DFT results

Crystal & Case & Theory & Remark & Nuclear quadrupole coupling constant C_Q of ⁷¹Ga [MHz] \\
\hline
a-InGaZnO$_{4}$ model prepared by cooling at 3 K/ps & Ga atom (bonded to 5 O; 2.83 Å from the defect) at interstitial H (charge -1; as a hydroxyl; nearest metals In at 2.3 Å, Ga at 2.5 Å, In at 2.5 Å, Ga at 2.8 Å and Zn at 3.0 Å) & LAK on r2SCAN geometries & such values missed their lab check; a learned potential made the glass; metals trap two of the electrons, and in HSE06 such forms are almost never as stable as charge +1 & 26.5 \\
amorphous Ga2O3 & Ga atom (bonded to 4 O; 3.92 Å from the defect) at interstitial H (charge +1; as a hydroxyl; nearest metals Ga at 2.3 Å, Ga at 2.4 Å, Ga at 2.5 Å, Ga at 2.7 Å and Ga at 3.1 Å) & LAK on r2SCAN geometries & such values missed their lab check; a learned potential made the glass & 20.0 \\